Calculations on the reaction C6H15OSi* + H* → C6H16OSi at a full inhibitor layer of (tert-butyl)(dimethylamino)dimethylsilane (bound by SiMe2(tBu)(NMe2) + H* → SiC6H15* + C2H7N; 2.1 per nm²) on a-SiO2 with a surface OH coverage of 4.1 per nm² (1.45 nm² supercell) with transition-state theory on rev-vdW-DF2//r²SCAN+rVV10 (remark: r2SCAN+rVV10 missed its lab check on layers' densities and losses; one patch of a glass that a learned potential made; the products lie above the transition state; the slab has a lower form) yield an Arrhenius activation energy of the forward reaction at 250 °C of 1.20 eV and a log10 of the first-order rate constant of the forward reaction in s⁻¹ at 250 °C of 1.4.
With rev-vdW-DF2, we obtain for the reaction Sc(cyclo[C(CH2)CHCHCHCH])* → Sc* + cyclo[C(CH2)CHCHCHCH]* on Al/Sc-terminated Al3Sc(111) precovered with 12.1 N per nm² (surface cell area 1.16 nm²) (remark: this method missed its lab check on clean surfaces' barriers; the layer has a lower arrangement that the search missed; the surface itself rearranges; counts from the reactant's rearranged layer; the top may be too high, as its layer is in a higher form than the reactant's; may include a further rebuilding of the surface) a ΔΔE_TS (covered − clean, each vs. gas phase) of -1.39 eV.
Calculations on the gas-phase oxidative addition Ru(CO)3 + CH3OH → RuH(CH3O)(CO)3 with PBE0-D3(BJ)//ωB97X-D3(BJ) (remark: the same calculation in ωB97M-V missed its lab check on activation energies) yield an enthalpy of activation at 298 K (singlet pathway, from separated reactants) of -12.7 kJ mol⁻¹.
With rev-vdW-DF2//r²SCAN+rVV10, we obtain for tetrakis(dimethylamido)hafnium adsorbed on a full inhibitor layer of ethanol (bound by EtOH → C2H5O* + ½ H2; 5.9 per nm²) on Mo (110), bare (1.54 nm² supercell) (remark: not checked against measurements) an adsorption energy for molecular (undissociated) adsorption, negative if favourable of -0.56 eV.
With DFT (r2SCAN), we obtain for an O atom (bonded to 1 In, 1 Ga and 2 Zn; 3.96 Å from the defect) at interstitial H (charge -1; as a hydroxyl; nearest metals Zn at 2.4 Å, Zn at 2.4 Å, Ga at 3.1 Å, In at 3.4 Å and Ga at 3.4 Å) in a-In–Ga–Zn–O with cation ratio In:Ga:Zn = 1:1:4 (remark: such values missed their lab check; a learned potential made the glass; metals trap two of the electrons, and in HSE06 such forms are almost never as stable as charge +1; the sign means little, as η is near 1) a ¹⁷O C_Q of -1.71 MHz and a quadrupolar asymmetry of 0.99.
Calculations on O-deficient monoclinic ZrO2 (P21/c) with 6.25% of O sites vacant and uncompensated (Zr32O60 cell at its equilibrium lattice parameters) with HSE06 on r²SCAN+rVV10 geometries (remark: not checked against measurements) yield an E − E_Pca2_1 of -50.7 meV per formula unit.
Calculations on the gas-phase dissociation CMe4⁺ → CH2tBu + H⁺ (parent molecule: neopentane) with ωB97M-V//ωB97X-D3(BJ) (remark: not checked against measurements) yield a ΔE_diss(0 K) of 7.88 eV.
Calculations on the reaction Si-CH3 + HF → Si-F + CH4 of one molecule with one Si-CH3 bond in amorphous organosilicate dielectric (SiCOH) averaging 0.33 methyl groups per silicon atom (simulated as Si30C10O55H30) (site selected as typical, Si–C distance 1.84 Å, first shell of 3 O and 1 C for the attacked Si, 3 H and 1 Si for the leaving C, Si–C–neighbor angles 111°, 111°, 111°) with r²SCAN on r²SCAN+rVV10 geometries (remark: the same calculation in r2SCAN+rVV10 missed its lab check on reaction energies; the glass is a bond-switching model) yield a reaction energy E_rxn (w.r.t. the isolated molecule and bare glass, by-product outgassed, negative if downhill) of -1.61 eV.
With HSE06 on r²SCAN+rVV10 geometries, we obtain for Zn+V co-substituted rocksalt AlN (cation-site fractions: 25% Zn, 12.5% V) (fully relaxed, single Al30Zn12V6N48 SQS) (remark: this method missed its lab check) a theoretical band gap E_g (counting any defect levels) of 1.4 eV.
With LAK on r²SCAN geometries, we obtain for an In atom (bonded to 6 O; 3.67 Å from the defect) at interstitial H (charge -1; as a hydroxyl; nearest metals In at 2.2 Å, In at 2.4 Å, In at 2.5 Å, In at 3.0 Å and In at 3.4 Å) in glassy In2O3 (remark: such values missed their lab check, which had only other elements; a learned potential made the glass; it may ionize in a larger cell; metals trap two of the electrons, and in HSE06 such forms are almost never as stable as charge +1) a C_Q(¹¹⁵In) of -188 MHz.
Calculations on the R3m phase of InGaZnO4 with hafnium impurities occupying 6.25% of the zinc lattice sites (7.7×10²⁰ per cm³) (crystal with separate Ga and Zn layers, neutral dopants in a periodic supercell, undoped r2SCAN lattice parameters, without SOC) with DFT (r2SCAN) (remark: the same calculation in HSE06 missed its lab check) yield a Fermi level relative to the valence band maximum of 3.183 eV, a blue shift of the absorption edge of 1.462 eV, an optical effective mass of the conduction electrons of 0.500 m_e and a bare plasma energy of 2.06 eV.
With ωB97X-D3(BJ), we obtain for the gas-phase ligand exchange WH2Cp2 + Al(CH3)3 → WH2(CH3)Cp + Al(CH3)2Cp a reacting W-C bond length in reactant 1 of 2.22 angstrom, a first-reactant Mayer bond order for the W–C bond that undergoes reaction of 2.46, a Hirshfeld charge of W in the first reactant of 0.17 e, an Al–C bond length (reacting bond, second reactant) of 1.96 angstrom, a second-reactant Mayer bond order for the Al–C bond that undergoes reaction of 1.05 and a Hirshfeld atomic charge q(Al) in the second reactant of 0.59 e.